crystal & case & method & shortest bond from adsorbate O to surface Ru [Å] \\
\hline
atomic O adsorbed on Ru(10-15) precovered with 1.2 chd per nm² & 1.69 nm² cell, chd: 1,3-cyclohexadiene & rev-vdW-DF2 & 1.89 \\